Computed values

r2SCAN+SOC predicts that Hf₃Ta₂NbC₆ (P3̄m1, #164) has a density of states N(E) averaged over approximately EF ± 0.4 eV of 0.267 states/eV per atom.

GGA-PBEsol gives a gold substitutional on palladium (Au_Pd) (site 3 of 4) in CaMg₂Pd₉ (P4/mmm, #123) (1 in 18) a density of states N(E) averaged over approximately EF ± 0.4 eV of 0.800 states/eV per atom.

GGA-PBEsol gives a silver substitutional on nickel (Ag_Ni) in CuAl2-type Ta₂Ni (I4/mcm, #140) (1 in 8) a density of states N(E) averaged over approximately EF ± 0.4 eV of 0.908 states/eV per atom.

HSE06 predicts that Y2ZrN3 (I4/mmm) has a density of states N(E) averaged over approximately EF ± 0.4 eV of 0.160 states/eV per atom.

LDA predicts that an aluminum substitutional on zinc (Al_Zn) (4-fold site) in Sr₃Cu₃Zn₈ (Immm, #71) (6.25% Al) has a density of states N(E) averaged over approximately EF ± 0.4 eV of 0.436 states/eV per atom.

r²SCAN predicts that LiMgWPd₉ (I4/mmm, #139) has a density of states N(E) averaged over approximately EF ± 0.4 eV of 0.713 states/eV per atom and a formation energy referenced to the P4/mmm phases of Mg₂WPd₉ and Li₂WPd₉ of 3.879 meV/atom.

MS-B86bl gives a neutral Pt vacancy in NbRu2Pt (P4/mmm) (32-atom cell) a density of states N(E) averaged over approximately EF ± 0.4 eV of 0.770 states/eV per atom.

LDA gives Sn₅Ge₇ (P2, #3) a density of states N(E) averaged over approximately EF ± 0.4 eV of 0.092 states/eV per atom.

LDA predicts that a cadmium substitutional on titanium (Cd_Ti) in Ti₂WMoSe₈ (Imm2, #44) (1 in 4) has a density of states N(E) averaged over approximately EF ± 0.4 eV of 0.305 states/eV per atom.

SG4 predicts that Mg₂LaSi₂ (I4/mmm, #139) has a density of states N(E) averaged over approximately EF ± 0.4 eV of 0.442 states/eV per atom.

r²SCAN predicts that CaRuC (P4/nmm) has a density of states N(E) averaged over approximately EF ± 0.4 eV of 0.434 states/eV per atom, a Hill-averaged shear modulus GH of 38.16 GPa, an E_Hill of 94.72 GPa, a C13 of 17.51 GPa, a C33 of 70.60 GPa and a C44 of 15.42 GPa.

r²SCAN predicts that a neutral missing palladium atom (V_Pd) in SrScPd₂Al (I4̄m2, #119) (25-atom cell) has a density of states N(E) averaged over approximately EF ± 0.4 eV of 0.725 states/eV per atom.

HSE06 predicts that neutral antisite scandium on the rhodium sublattice (Sc_Rh) in ScNbRuRh (F4̄3m, #216) (32-atom cell) has a density of states N(E) averaged over approximately EF ± 0.4 eV of 0.676 states/eV per atom.

GGA-PBEsol gives neutral antisite rhodium on the iridium sublattice (Rh_Ir) in Mo₂IrRh₅ (Amm2, #38) (32-atom cell) a density of states N(E) averaged over approximately EF ± 0.4 eV of 0.772 states/eV per atom.

r²SCAN gives Ni₅Al₃ (Cmmm, #65) a density of states N(E) averaged over approximately EF ± 0.4 eV of 0.445 states/eV per atom.

N12 gives Sr₂Pt₄NiGa₃ (P4̄m2, #115) a density of states N(E) averaged over approximately EF ± 0.4 eV of 0.542 states/eV per atom.